Relaxed structures from a DFT study of Si on B's site at the perfect screw dislocation in BN (F-43m)

They can include metastable forms and reference structures, such as a clean host or a free molecule. Learned potentials proposed many of the starting structures, and made any amorphous part.

The defect in the dipole's cell (B287N288Si, charge +1), relaxed in r2SCAN:
576
Lattice="13.5706 -12.5353 1.2763 13.1723 12.5353 -1.2763 0 0 10.2107" pbc="T T T"
N 7.879 5.995 -0.604
B 9.357 6.504 -0.48
N 9.371 8.052 -0.454
N 10.863 3.869 -0.352
N 16.791 6.029 -0.358
B 18.281 6.558 -0.434
N 15.319 3.926 -0.274
B 12.32 4.371 -0.311
B 16.795 4.464 -0.329
N 12.231 5.944 -0.341
Si 13.813 6.522 -0.311
N 13.812 8.204 -0.279
B 10.839 8.588 -0.34
B 15.318 8.669 -0.277
N 10.845 10.139 -0.253
N 13.873 1.819 -0.155
B 15.331 2.351 -0.19
N 15.277 10.208 -0.2
B 12.294 10.695 -0.169
N 12.475 -0.294 0.032
B 9.506 0.188 0.011
B 13.915 0.245 -0.015
B 25.084 0.232 0.009
B 2.742 0.29 0.023
B 16.921 -1.811 0.193
N 8.153 -0.388 0.246
B 7.05 0.386 0.244
N 2.707 1.853 0.167
N 11.049 -2.402 0.253
B 4.159 2.399 0.251
N 4.159 3.953 0.34
B 19.943 -3.899 0.51
N 19.942 -2.336 0.462
B 8.088 -1.86 0.48
N 7.13 1.863 0.507
B 22.02 2.333 0.483
N 22.011 3.895 0.513
B 5.635 4.476 0.458
B 7.123 6.536 0.604
B 6.585 -3.897 0.764
N 6.576 -2.336 0.813
B 21.451 -1.857 0.795
N 20.499 1.866 0.77
B 8.646 2.327 0.793
N 8.636 3.892 0.765
B 19.015 4.476 0.818
N 19.018 6.029 0.796
N 5.093 -4.417 0.863
N 17.532 3.952 0.937
B 10.116 4.404 0.87
N 10.1 5.971 0.854
B 11.548 6.503 0.947
N 21.521 -0.384 1.031
B 20.417 0.388 1.032
B 17.531 2.393 1.026
N 13.099 3.9 1
B 14.585 4.397 1.019
B 16.089 6.55 0.963
N 11.59 8.065 0.951
N 16.038 8.113 0.966
B 13.047 8.645 1.034
B 3.563 -1.792 1.083
N 11.659 1.793 1.081
N 16.078 1.847 1.109
B 13.116 2.323 1.083
N 14.619 5.97 1.059
N 13.046 10.182 1.093
B 14.511 10.72 1.127
N 25.844 -0.285 1.244
N 10.291 -0.322 1.344
N 14.67 -0.266 1.3
N 3.501 -0.229 1.253
N 19.066 -0.206 1.295
B 11.717 0.217 1.268
B 22.874 0.198 1.267
B 0.543 0.261 1.293
B 4.926 0.327 1.333
B 16.112 0.276 1.253
B 14.708 -1.836 1.433
N 11.858 -10.735 1.472
B 13.317 -10.193 1.473
B 13.267 -3.94 1.55
N 13.253 -2.376 1.47
N 17.688 -2.328 1.548
B 10.301 -1.882 1.527
N 4.907 1.88 1.525
N 13.301 -8.629 1.554
B 14.77 -8.09 1.559
N 14.764 -6.528 1.587
B 11.802 -6.035 1.632
B 16.237 -5.992 1.611
N 11.798 -4.476 1.605
N 16.231 -4.429 1.588
B 17.706 -3.899 1.629
B 19.156 -1.795 1.58
N 22.797 1.78 1.601
B 10.329 -8.122 1.687
N 10.322 -6.563 1.708
N 8.84 -2.42 1.702
B 6.366 2.411 1.708
N 19.21 -6.508 1.757
B 8.834 -3.951 1.773
N 6.387 3.946 1.783
B 7.338 -5.999 1.949
N 20.699 -4.444 1.873
B 21.259 4.44 1.876
N 7.335 -4.444 1.957
N 19.76 3.947 2.047
B 7.879 4.439 1.954
N 7.876 5.995 1.951
B 22.193 -3.947 2.056
N 22.205 -2.417 2.127
B 19.738 2.41 2.12
B 9.356 6.503 2.082
B 18.282 6.558 2.125
N 9.37 8.052 2.1
B 4.352 -3.889 2.201
B 5.794 -1.791 2.249
N 9.427 1.777 2.228
N 10.876 3.886 2.201
B 12.346 4.414 2.249
B 16.796 4.464 2.229
N 12.341 5.985 2.221
N 16.804 6.03 2.205
B 10.839 8.587 2.221
N 4.323 -2.323 2.28
B 23.663 -1.873 2.305
N 18.276 1.878 2.304
B 10.893 2.311 2.282
N 15.322 3.915 2.29
B 13.816 6.525 2.294
N 13.811 8.09 2.273
B 15.287 8.632 2.282
N 10.844 10.14 2.302
N 13.873 1.819 2.399
B 15.332 2.351 2.369
N 15.265 10.192 2.354
B 12.295 10.695 2.391
N 1.299 -0.258 2.529
N 23.659 -0.317 2.486
N 5.7 -0.205 2.532
B 13.915 0.247 2.538
B 18.292 0.32 2.497
N 12.475 -0.293 2.585
N 16.867 -0.238 2.575
B 9.508 0.191 2.564
B 25.084 0.231 2.565
B 2.742 0.29 2.577
N 14.073 -10.711 2.707
B 15.528 -10.166 2.743
B 12.503 -1.861 2.723
B 16.921 -1.811 2.746
N 2.707 1.852 2.72
B 11.093 -10.216 2.825
N 15.516 -8.605 2.826
N 14.013 -4.453 2.837
B 15.482 -3.916 2.831
N 11.049 -2.402 2.806
N 15.464 -2.35 2.752
N 8.154 -0.386 2.798
B 7.051 0.388 2.797
B 4.159 2.399 2.804
N 11.077 -8.648 2.905
B 12.552 -8.114 2.863
B 16.984 -8.065 2.88
N 12.546 -6.552 2.887
N 16.982 -6.508 2.91
B 14.019 -6.015 2.863
B 11.054 -3.958 2.892
N 4.159 3.952 2.893
B 9.578 -6.034 3.03
B 18.46 -5.981 2.985
N 9.578 -4.485 3.007
N 18.458 -4.421 2.965
N 19.942 -2.336 3.015
B 8.089 -1.859 3.033
B 22.02 2.333 3.036
B 5.635 4.476 3.011
B 19.943 -3.899 3.064
N 7.131 1.865 3.06
N 22.012 3.895 3.066
N 8.086 -6.54 3.157
B 7.123 6.536 3.157
B 6.584 -3.897 3.318
B 21.451 -1.857 3.348
N 20.499 1.866 3.323
B 8.648 2.33 3.345
N 8.639 3.894 3.317
N 5.094 -4.417 3.418
N 6.576 -2.335 3.367
B 10.123 4.411 3.419
B 19.015 4.476 3.372
N 10.116 5.973 3.399
N 19.021 6.029 3.351
N 17.533 3.952 3.49
N 14.564 6.009 3.533
B 11.589 6.505 3.479
B 16.047 6.549 3.501
N 11.592 8.064 3.502
N 16.033 8.11 3.518
B 3.555 -1.802 3.637
N 21.521 -0.384 3.583
B 20.417 0.388 3.585
N 11.66 1.797 3.632
B 13.117 2.333 3.634
B 17.532 2.393 3.579
N 13.1 3.905 3.551
B 14.57 4.437 3.553
B 13.059 8.609 3.564
N 13.05 10.167 3.638
N 16.079 1.845 3.663
B 14.507 10.712 3.676
N 25.843 -0.284 3.8
N 3.498 -0.234 3.805
N 19.066 -0.206 3.848
B 11.717 0.22 3.82
B 22.874 0.198 3.82
B 0.542 0.261 3.848
B 16.112 0.277 3.807
N 10.291 -0.32 3.896
N 14.67 -0.265 3.853
B 4.924 0.325 3.886
N 11.858 -10.735 4.025
B 13.317 -10.193 4.026
N 13.253 -2.376 4.022
B 14.708 -1.835 3.985
N 13.301 -8.629 4.107
B 14.769 -8.09 4.112
N 14.764 -6.528 4.139
N 16.231 -4.429 4.14
B 13.267 -3.94 4.102
N 17.688 -2.329 4.101
B 10.301 -1.881 4.079
B 19.156 -1.796 4.132
N 4.907 1.879 4.078
B 10.329 -8.122 4.24
B 11.802 -6.035 4.185
B 16.237 -5.992 4.163
N 11.798 -4.476 4.157
B 17.706 -3.899 4.181
N 22.797 1.78 4.154
N 10.322 -6.563 4.261
N 19.209 -6.508 4.31
B 8.834 -3.951 4.326
N 8.84 -2.419 4.255
B 6.366 2.411 4.261
N 6.387 3.946 4.335
N 20.698 -4.443 4.425
B 21.26 4.44 4.429
B 7.338 -5.999 4.502
N 7.335 -4.443 4.51
B 7.88 4.44 4.504
N 7.88 5.996 4.501
B 22.192 -3.947 4.609
N 19.76 3.946 4.599
B 9.366 6.504 4.627
N 22.204 -2.417 4.68
B 19.738 2.41 4.673
N 16.787 6.03 4.748
B 18.273 6.557 4.672
N 9.371 8.053 4.651
B 4.343 -3.892 4.753
N 4.319 -2.325 4.833
B 5.791 -1.792 4.802
N 9.428 1.779 4.78
B 10.893 2.314 4.833
N 10.876 3.888 4.752
N 15.317 3.928 4.832
B 12.347 4.419 4.794
B 16.789 4.468 4.777
N 12.341 5.987 4.77
B 13.816 6.524 4.795
N 13.81 8.089 4.821
B 10.843 8.586 4.765
B 15.283 8.629 4.828
B 23.663 -1.873 4.857
N 13.873 1.821 4.95
N 18.277 1.878 4.856
B 15.329 2.359 4.915
N 10.844 10.139 4.852
N 15.264 10.191 4.906
B 12.297 10.687 4.936
N 23.658 -0.316 5.039
B 18.292 0.32 5.049
N 1.298 -0.26 5.082
N 12.475 -0.292 5.137
N 5.698 -0.206 5.085
N 16.868 -0.239 5.128
B 9.507 0.192 5.116
B 13.915 0.249 5.089
B 25.084 0.231 5.117
B 2.74 0.287 5.13
N 14.073 -10.71 5.26
B 15.528 -10.166 5.296
N 15.464 -2.35 5.304
B 12.503 -1.86 5.276
B 16.921 -1.812 5.298
B 7.05 0.387 5.349
N 2.707 1.851 5.273
B 11.093 -10.216 5.378
N 15.516 -8.605 5.378
B 12.552 -8.114 5.416
B 16.984 -8.065 5.433
N 12.546 -6.552 5.44
B 14.019 -6.016 5.415
N 14.013 -4.453 5.39
B 11.054 -3.958 5.445
B 15.482 -3.916 5.383
N 11.049 -2.401 5.358
N 8.154 -0.386 5.351
B 4.158 2.398 5.356
N 4.159 3.952 5.445
N 11.077 -8.647 5.458
N 16.982 -6.508 5.462
B 18.46 -5.981 5.538
N 18.457 -4.42 5.517
B 9.579 -6.034 5.583
N 9.578 -4.485 5.56
B 19.942 -3.899 5.616
N 19.941 -2.336 5.567
B 8.088 -1.859 5.586
N 7.13 1.865 5.612
B 22.02 2.334 5.589
N 22.012 3.895 5.618
B 5.635 4.476 5.563
N 8.087 -6.54 5.71
B 7.124 6.537 5.707
B 6.582 -3.898 5.87
N 6.575 -2.336 5.919
B 21.45 -1.856 5.9
N 20.499 1.866 5.876
B 8.647 2.331 5.896
N 8.639 3.894 5.869
B 19.015 4.476 5.922
N 10.116 5.974 5.948
N 19.019 6.028 5.899
N 5.091 -4.418 5.969
N 17.532 3.951 6.04
B 10.122 4.412 5.967
B 11.588 6.505 6.016
B 16.047 6.549 6.039
N 21.521 -0.383 6.136
B 20.417 0.389 6.138
B 17.531 2.393 6.129
N 13.1 3.905 6.102
B 14.569 4.436 6.091
N 14.564 6.009 6.056
N 11.592 8.064 6.052
N 16.033 8.11 6.069
B 13.059 8.609 6.102
B 3.553 -1.804 6.189
N 11.66 1.797 6.185
N 16.079 1.844 6.211
B 13.117 2.333 6.184
N 13.05 10.168 6.187
B 14.508 10.712 6.224
N 10.291 -0.321 6.448
N 14.67 -0.266 6.405
N 25.844 -0.286 6.35
N 3.497 -0.234 6.358
N 19.066 -0.206 6.401
B 11.717 0.22 6.372
B 22.873 0.198 6.372
B 0.542 0.259 6.398
B 4.923 0.324 6.438
B 16.112 0.276 6.357
B 14.708 -1.835 6.538
N 11.858 -10.735 6.579
B 13.317 -10.193 6.579
N 13.253 -2.376 6.575
B 10.301 -1.881 6.631
N 4.906 1.878 6.63
N 13.301 -8.629 6.66
B 14.769 -8.09 6.665
N 14.764 -6.528 6.692
B 11.802 -6.035 6.738
B 16.237 -5.992 6.716
N 11.798 -4.476 6.71
N 16.231 -4.429 6.693
B 13.267 -3.94 6.655
B 17.706 -3.899 6.734
N 17.688 -2.328 6.654
B 19.155 -1.795 6.685
N 22.797 1.781 6.707
B 10.329 -8.122 6.793
N 10.323 -6.563 6.813
N 8.839 -2.42 6.807
B 6.365 2.41 6.813
N 19.209 -6.508 6.862
B 8.834 -3.951 6.878
N 6.387 3.945 6.888
N 20.698 -4.443 6.977
B 21.259 4.441 6.981
B 7.338 -5.999 7.053
N 7.334 -4.444 7.062
B 7.878 4.439 7.054
N 7.877 5.996 7.051
B 22.192 -3.946 7.158
N 22.204 -2.416 7.231
B 19.738 2.41 7.226
N 19.759 3.947 7.152
B 9.358 6.504 7.171
B 18.281 6.556 7.218
N 9.37 8.053 7.201
B 4.343 -3.893 7.303
N 9.427 1.778 7.333
N 10.875 3.887 7.304
B 12.345 4.414 7.34
B 16.796 4.462 7.325
N 12.34 5.985 7.318
N 16.802 6.029 7.29
B 13.815 6.525 7.296
B 10.839 8.589 7.31
N 4.319 -2.325 7.385
B 23.663 -1.873 7.407
B 5.791 -1.793 7.353
N 18.276 1.878 7.409
B 10.892 2.311 7.385
N 15.322 3.913 7.374
N 13.811 8.089 7.37
B 15.288 8.631 7.374
N 10.844 10.141 7.403
N 13.873 1.818 7.502
B 15.332 2.35 7.461
N 15.265 10.192 7.458
B 12.295 10.697 7.48
N 1.298 -0.26 7.633
N 23.658 -0.316 7.591
N 5.698 -0.206 7.637
B 13.915 0.246 7.641
B 18.292 0.32 7.602
N 12.475 -0.294 7.689
N 16.867 -0.238 7.681
B 9.507 0.191 7.669
B 25.084 0.233 7.667
B 2.74 0.287 7.681
N 14.072 -10.711 7.813
B 15.527 -10.167 7.848
B 12.503 -1.861 7.828
N 2.707 1.851 7.825
B 11.092 -10.215 7.93
N 15.516 -8.605 7.931
N 14.013 -4.453 7.942
B 15.482 -3.916 7.936
N 11.049 -2.402 7.911
N 15.464 -2.35 7.857
B 16.921 -1.811 7.851
N 8.154 -0.386 7.904
B 7.05 0.386 7.901
B 4.158 2.398 7.909
N 11.077 -8.647 8.011
B 12.552 -8.113 7.968
B 16.984 -8.066 7.986
N 12.546 -6.552 7.993
N 16.983 -6.508 8.015
B 14.019 -6.015 7.968
B 11.054 -3.958 7.997
N 4.159 3.952 7.998
B 9.578 -6.034 8.135
B 18.46 -5.981 8.09
N 9.577 -4.486 8.112
N 18.458 -4.42 8.07
N 19.942 -2.336 8.12
B 8.088 -1.86 8.138
B 22.02 2.334 8.141
B 5.635 4.476 8.115
B 19.942 -3.899 8.168
N 7.13 1.864 8.164
N 22.011 3.895 8.171
N 8.086 -6.54 8.262
B 7.124 6.537 8.26
B 6.584 -3.898 8.421
N 20.499 1.866 8.429
B 8.645 2.327 8.449
N 8.636 3.892 8.421
N 5.093 -4.418 8.52
N 6.576 -2.336 8.471
B 21.45 -1.856 8.452
B 10.115 4.405 8.517
B 19.015 4.476 8.475
N 10.1 5.973 8.492
N 14.621 5.972 8.53
N 19.018 6.029 8.453
B 11.549 6.504 8.545
N 17.531 3.952 8.593
B 14.585 4.396 8.627
B 16.09 6.548 8.573
N 11.59 8.066 8.604
N 16.038 8.113 8.62
B 13.046 8.646 8.633
B 3.556 -1.802 8.739
N 21.521 -0.384 8.689
B 20.417 0.388 8.69
N 11.659 1.793 8.738
B 13.117 2.323 8.737
B 17.531 2.393 8.683
N 13.099 3.901 8.654
N 13.046 10.183 8.731
N 16.078 1.846 8.765
B 14.511 10.72 8.774
N 25.843 -0.282 8.9
N 3.498 -0.234 8.91
B 11.717 0.216 8.924
B 22.874 0.198 8.924
B 0.542 0.262 8.949
B 16.112 0.276 8.911
N 10.291 -0.323 9.001
N 14.67 -0.266 8.958
N 19.066 -0.206 8.953
B 4.924 0.324 8.99
N 11.858 -10.734 9.13
B 13.317 -10.193 9.131
N 13.253 -2.376 9.128
B 14.708 -1.836 9.09
N 13.301 -8.629 9.212
B 14.77 -8.09 9.217
N 14.764 -6.528 9.245
N 16.231 -4.429 9.246
B 13.267 -3.94 9.208
N 17.688 -2.328 9.206
B 10.301 -1.883 9.184
B 19.155 -1.795 9.237
N 4.907 1.879 9.183
B 10.329 -8.122 9.345
B 11.802 -6.035 9.29
B 16.237 -5.992 9.269
N 11.798 -4.476 9.262
B 17.706 -3.899 9.287
N 22.797 1.78 9.259
N 10.322 -6.563 9.366
N 19.21 -6.508 9.415
B 8.834 -3.951 9.431
N 8.839 -2.42 9.36
B 6.365 2.41 9.366
N 6.387 3.945 9.441
N 20.699 -4.444 9.53
B 21.259 4.44 9.534
B 7.338 -5.999 9.606
N 7.334 -4.444 9.614
B 7.879 4.438 9.61
B 22.192 -3.947 9.711
N 19.759 3.947 9.705
N 22.205 -2.417 9.785
B 19.738 2.41 9.778
B 4.352 -3.889 9.854
N 4.323 -2.323 9.936
B 5.794 -1.792 9.905
N 9.424 1.772 9.887
B 10.886 2.3 9.939
B 23.663 -1.873 9.959
N 18.276 1.878 9.962
N 23.659 -0.317 10.143
N 1.299 -0.257 10.185
N 5.699 -0.205 10.189
N 16.867 -0.238 10.233
B 18.292 0.32 10.154
N 14.073 -10.71 10.365
B 15.528 -10.166 10.401
N 15.464 -2.35 10.41
B 12.503 -1.862 10.381
B 11.093 -10.215 10.482
N 15.516 -8.604 10.483
B 12.552 -8.114 10.521
B 16.984 -8.065 10.538
N 12.546 -6.552 10.545
B 14.019 -6.015 10.521
N 14.013 -4.453 10.495
B 15.482 -3.916 10.489
N 11.077 -8.647 10.563
N 16.983 -6.508 10.568
B 18.461 -5.981 10.643
N 18.458 -4.42 10.623
B 11.054 -3.958 10.55
B 9.578 -6.034 10.688
N 9.577 -4.486 10.665
N 8.086 -6.54 10.815
